{"compound": "clean TiN(100)", "system": "ordered monolayer of the phosphonic acid C6H7O3P (R-PO(OH)2 → RPO3H* + ½ H2, R = phenyl), 3.2 × 10¹⁴ molecules/cm², 2 per cell", "method": "optB88-vdW on rev-vdW-DF2 geometries", "remark": "not checked against measurements; noisy by about 0.05 eV", "surface work function prior to functionalisation [eV]": 3.19}
{"compound": "pristine Ir(111)", "system": "ordered monolayer of the phosphonic acid C12H27O3P (R-PO(OH)2 → RPO3H* + ½ H2, R = dodecyl), 4.49 × 10¹⁴ molecules/cm², 2 per cell", "method": "rev-vdW-DF2", "remark": "not checked against measurements", "surface work function prior to functionalisation [eV]": 5.78}
{"compound": "pristine Au(111)", "system": "ordered monolayer of the thiol C8H18S (R-SH → RS* + ½ H2, R = octyl), 4.58 × 10¹⁴ molecules/cm², 1 per cell", "method": "optB88-vdW on rev-vdW-DF2 geometries", "remark": "not checked against measurements; noisy by about 0.05 eV; without the herringbone reconstruction", "surface work function prior to functionalisation [eV]": 5.46}
{"compound": "pristine W(110)", "system": "ordered monolayer of the phosphonic acid C8H19O3P (R-PO(OH)2 → RPO3* + H2, R = octyl), 4.72 × 10¹⁴ molecules/cm², 1 per cell", "method": "optB88-vdW on rev-vdW-DF2 geometries", "remark": "not checked against measurements; noisy by about 0.05 eV", "surface work function prior to functionalisation [eV]": 5.07}